With hybrid DFT (HSE06), we obtain for Rb2PbCl2F4 (No. 139) a theoretical lowest direct bandgap of 4.46 eV, a theoretical SOC-corrected band gap of 4.38 eV and a theoretical lowest direct energy gap with spin–orbit effects of 4.46 eV.
With r²SCAN+rVV10, we obtain for La2SnBi (Cmcm) a CIELAB lightness L* of 71, a CIELAB a* (+ red, − green) of 1, a CIELAB b* of 0.00 and a CIELAB chroma C* of 1.
With DFT (r2SCAN), we obtain for Sr4Mg3Ag (P4/mmm) an unscreened Drude plasma energy of 4.28 eV, a smallest eigenvalue of the unscreened plasma frequency tensor of 4.02 eV, a lowest plasmon excitation energy of 8.63 eV, a localised surface plasmon Q factor (−ε1/ε2) for 633 nm light of 0.10, a solar-weighted absorptance of an optically thick sample of 35 % and a visible light transmission (VLT) through a 10 nm film of 36 %.
With DFT (r2SCAN), we obtain for BaMgH4 (Cmcm) a shear modulus of elasticity of 31.0 GPa, a Young's modulus E of 72.9 GPa, a ν of 0.17, a theoretical density of 3.40 g/cc, a hydrostatic bulk modulus of 36.6 GPa and a universal elastic anisotropy (AU) of 0.83.
With r²SCAN+rVV10 shifted to the HSE06 gap, we obtain for NaAgZrTe3 (No. 11) a n∞ of 3.38, an electronic dielectric constant of 11.4, an index of refraction n for 589 nm light of 3.87, a zero-frequency electronic birefringence Δn(0) of 0.499, a birefringence value (Δn) at λ = 589 nm of 0.657 and an E_onset (direct absorption, α = 1/μm) of 0.92 eV.
Calculations on Ni2AuSn4 (No. 166) with DFT (r2SCAN) yield a D(EF) with spin-orbit interaction of 0.36 per eV per atom.
With r²SCAN+rVV10, we obtain for Ba3LuSb3 (No. 15) an atomic volume of 38 Å³/atom.
Calculations on PuRuF6 (No. 2) with DFT (r2SCAN) yield a theoretical lowest direct bandgap of 0.33 eV and a theoretical SOC-corrected band gap of 0.12 eV.
With r²SCAN+rVV10, we obtain for KHg2RuBr8 (No. 2) an average electron effective mass of 6.40 m0.
With r²SCAN + SOC, we obtain for Na2CaVO(PO4)2 (No. 62) a magnetization due to electron spin of 0.07 T.
Calculations on Nb2VSe4 (No. 12) with DFT (r2SCAN) yield an EFG Vzz (Nb) of -2.22 ×10²¹ V/m², a ηQ(Nb) of 0.35, a Nb NQCC (absolute value) of 17.2 MHz, a highest nuclear quadrupole resonance frequency of niobium of 2.83 MHz, an EFG Vzz (V) of 0.49 ×10²¹ V/m² and a ηQ(V) of 0.84.
With r²SCAN+rVV10, we obtain for RbSrAsS4 (P21/m) a mean Bader effective charge QB of Rb of 0.84 e, a mean Bader effective charge QB of Sr of 1.56 e, a mean Bader effective charge QB of As of 1.19 e and a mean Bader effective charge QB of S of -0.90 e.
Calculations on hcp Tm with DFT (r2SCAN) yield a Drude plasma energy ħΩ_p of 3.46 eV, an rms Fermi velocity ⟨v_F²⟩^(1/2) of 4.08 ×10⁵ m/s, a bulk resistivity × electron mean free path of 17.2 ×10⁻¹⁶ Ω m², a min. plasma freq. of 3.16 eV, a Drude plasma energy (maximum over directions) of 3.99 eV and an electrical resistivity times electron mean free path (ρ·λ) for transport along the best axis of 14.0 ×10⁻¹⁶ Ω m².
With r²SCAN+rVV10, we obtain for CaAcPS (No. 160) an atomic volume of 27 Å³/atom.
Calculations on Fe2Pd8Au (No. 12) with DFT (r2SCAN) yield a Drude plasma energy ħΩ_p of 4.48 eV, an rms Fermi velocity ⟨v_F²⟩^(1/2) of 4.26 ×10⁵ m/s, a bulk resistivity × electron mean free path of 14.6 ×10⁻¹⁶ Ω m², a min. plasma freq. of 4.19 eV, a Drude plasma energy (maximum over directions) of 4.92 eV and an electrical resistivity times electron mean free path (ρ·λ) for transport along the best axis of 13.1 ×10⁻¹⁶ Ω m².
With DFT (r2SCAN), we obtain for Hf4VSn3 (No. 140) a per-atom electron population of the occupied Hf(5d) states of 3.2, an occupied Hf 5d band centre relative to EF of -1.93 eV, a per-atom electron population of the occupied V(3d) states of 3.9, an occupied V 3d band centre relative to EF of -1.41 eV, a per-atom electron population of the occupied Sn(5s) states of 1.2 and an occupied Sn 5s band centre relative to EF of -8.28 eV.
Calculations on ZrMnSi2 (No. 71) with DFT (r2SCAN) yield a σ_abs/V for a small spherical nanoparticle in water at λ = 400–700 nm of 13 μm²/μm³ and a σ_abs/V for a small spherical nanoparticle in water at λ = 700–1350 nm of 4.8 μm²/μm³.
With DFT (r2SCAN), we obtain for YbBi2O4Br (No. 123) a B0 of 76 GPa.
With DFT (r2SCAN), we obtain for ruthenium-99 Mössbauer spectra of La4RuZn (No. 216) a δIS (Ru, rel. to Ru metal) of 0.20 mm/s, a quadrupole coupling eQV_zz at the Ru site of 0.46 mm/s, an EFG Vzz (Ru) of 5.96 ×10²¹ V/m² and a ηQ(Ru) of 0.00.
Calculations on CsBe4(BO3)3 (No. 62) with DFT (r2SCAN) yield a stiffness matrix element C11 of 146 GPa, a stiffness matrix element C12 of 77.4 GPa, a stiffness matrix element C13 of 55.7 GPa, a stiffness matrix element C22 of 208 GPa, a stiffness matrix element C23 of 63.1 GPa and a stiffness matrix element C33 of 78.9 GPa.
With hybrid DFT (HSE06), we obtain for PbCu2TeO6 (P1) a theoretical band gap of 2.8 eV.
With r²SCAN+U, we obtain for Li2NiSn3O8 (No. 166) an effective mass of conduction electrons within the a–b plane of 0.35 m0 and an electron effective mass along [001] of 0.43 m0.
With DFT (r2SCAN), we obtain for Cu2AuGe4 (No. 12) a Cu-3d N(EF) per eV per Cu atom of 0.14, an Au-5d N(EF) per eV per Au atom of 0.12, a Ge-4s N(EF) per eV per Ge atom of 0.094 and a Ge-4p N(EF) per eV per Ge atom of 0.39.
With r²SCAN+rVV10, we obtain for La6SbSe2S3 (No. 12) a theoretical SOC-corrected band gap of 0.00 eV.
Calculations on LaAgGeTe3 (No. 11) with r²SCAN+rVV10 yield a stiffness matrix element C11 of 52.5 GPa, a stiffness matrix element C12 of 31.5 GPa, a stiffness matrix element C13 of 23.9 GPa, a stiffness matrix element C22 of 89.8 GPa, a stiffness matrix element C23 of 23.4 GPa and a stiffness matrix element C33 of 81.9 GPa.
Calculations on TaNb2B2 (No. 127) with DFT (r2SCAN) yield a B–B nearest-neighbor distance of 1.87 Å, a shortest Nb–B distance of 2.45 Å and a shortest Ta–B distance of 2.52 Å.
With r²SCAN+rVV10, we obtain for RhGeTe4 (No. 12) a Drude plasma energy ħΩ_p of 3.93 eV, an rms Fermi velocity ⟨v_F²⟩^(1/2) of 5.97 ×10⁵ m/s, a bulk resistivity × electron mean free path of 20.1 ×10⁻¹⁶ Ω m², a min. plasma freq. of 3.28 eV, a Drude plasma energy (maximum over directions) of 4.30 eV and an electrical resistivity times electron mean free path (ρ·λ) for transport along the best axis of 17.1 ×10⁻¹⁶ Ω m².
Calculations on Cs2PaU2S6 (No. 12) with r²SCAN+rVV10 yield an electron effective mass along the b axis of 0.55 m0, an electron eff. mass (2° off the (100) normal) of 0.72 m0 and an effective mass of electrons at an angle of 2° to the crystallographic c axis of 1.3 m0.
Calculations on Ag3MnO4 (No. 12) with r²SCAN+U yield an atomic volume of 13 Å³/atom.
With DFT (r2SCAN), we obtain for WPt2Ge3 (No. 26) an interband ε2 averaged over 800–2500 nm of 15.
With DFT (r2SCAN), we obtain for Ni5Cu6 (C2/m) a net spin moment of 0.2 μB per atom.
Calculations on La2Pd6GaB (No. 59) with DFT (r2SCAN) yield an EFG Vzz (La) of -1.37 ×10²¹ V/m², a ηQ(La) of 0.58, a La NQCC (absolute value) of 6.81 MHz, a highest nuclear quadrupole resonance frequency of lanthanum of 1.41 MHz, an EFG Vzz (Ga) of -8.93 ×10²¹ V/m² and a ηQ(Ga) of 0.08.